First-principles data

r2SCAN+rVV10 predicts that a nickel interstitial defect (Ni_{i}) in cristobalite-like germanium(IV) selenide [#122] (remark: a lower state may be missing) has a Ni local moment for q = -1 (PAW sphere) of 0.31 μ_B.